DFT results

crystal & functional & valence band lineup (GaO$_2$H measured from Sr$_4$P$_2$O) [eV] & conduction band lineup (GaO$_2$H measured from Sr$_4$P$_2$O) [eV] \\
\hline
Pnma GaO$_2$H(100)/I4/mmm Sr$_4$P$_2$O(101) interface & r²SCAN+rVV10 with HSE06 band edges & -4.72 & -1.10 \\